First-principles data

| compound | space group | method | calculated energy band gap [eV] |
|---|---|---|---|
| rhombohedral MoZrNa2O6 | R3 | PBEsol | 2.0 |